BaIrIn<sub>2</sub> (space group R3m, rhombohedral), (11-20)-oriented surface, 4.7 Å thin film
functional: HSEsol
remark: doubtful: it includes the strain energy of another functional's geometry
specific surface energy: 0.77 J/m²

Nb4GaSb2 (space group I4/mcm), (101) surface, 8.9 Å film
functional: PBEsol
specific surface energy: 1.92 J/m²

Be<sub>2</sub>ZnSe<sub>3</sub> (space group Cc, monoclinic), (010)-oriented surface, 11.3 Å thin film
functional: PBEsol
specific surface energy: 0.52 J/m²

IrPt (space group I41/amd), (001) surface, 15.5 Å film
functional: r2SCAN
specific surface energy: 2.61 J/m²

Cr<sub>2</sub>O<sub>3</sub> (space group Immm, orthorhombic), (010)-oriented surface, 5.8 Å thin film
functional: rigid-ion Morse (force field)
remark: not the ground state
specific surface energy: 2.72 J/m²

L12 Ni<sub>3</sub>Si, (311)-oriented surface, 5.2 Å thin film
functional: PET-OMat-S (machine-learned potential)
specific surface energy: 2.26 J/m²

Nb<sub>2</sub>Mo (space group I4/mmm, tetragonal), (001)-oriented surface, 14.6 Å thin film
functional: LDA
remark: doubtful: it includes the strain energy of another functional's geometry
specific surface energy: 2.97 J/m²

SrAgAl<sub>2</sub>Si (space group Imm2, orthorhombic), (010)-oriented surface, 6.6 Å thin film
functional: r2SCAN+SOC
specific surface energy: 0.95 J/m²

LaNi<sub>2</sub>SnP (space group P4/nmm, tetragonal), (100)-oriented surface, 10.6 Å thin film
functional: MS-B86bl
remark: doubtful: it includes the strain energy of another functional's geometry
specific surface energy: 1.08 J/m²

RuNi4 (space group Immm), (010) surface, 5.3 Å film
functional: BEEF-vdW
remark: doubtful: it includes the strain energy of another functional's geometry
specific surface energy: 2.32 J/m²

Ti<sub>4</sub>CP<sub>2</sub>N (space group P-3m1, trigonal), (11-20)-oriented surface, 7.8 Å thin film
functional: HSE06
remark: doubtful: it includes the strain energy of another functional's geometry
specific surface energy: 2.24 J/m²

Ni<sub>3</sub>CuAl<sub>2</sub> (space group P4/mmm, tetragonal), (110)-oriented surface, 4.1 Å thin film
functional: PET-OMat-S (machine-learned potential)
specific surface energy: 1.62 J/m²

MgLaCuZn (space group F-43m, cubic), (110)-oriented surface, 7.3 Å thin film
functional: MS-PBEl
remark: doubtful: it includes the strain energy of another functional's geometry
specific surface energy: 0.94 J/m²

K<sub>2</sub>MnGeF<sub>6</sub> (space group R-3, rhombohedral), (10-10)-oriented surface, 7.0 Å thin film
functional: PBEsol
specific surface energy: 0.15 J/m²

Pd<sub>8</sub>Si<sub>2</sub>P (space group C2/m, monoclinic), (110)-oriented surface, 7.7 Å thin film
functional: HSE06
remark: doubtful: it includes the strain energy of another functional's geometry
specific surface energy: 1.44 J/m²

MnCo<sub>3</sub>Ga<sub>4</sub> (space group P4/mmm, tetragonal), (110)-oriented surface, 3.9 Å thin film
functional: HSE06
remark: doubtful: it includes the strain energy of another functional's geometry
specific surface energy: 0.78 J/m²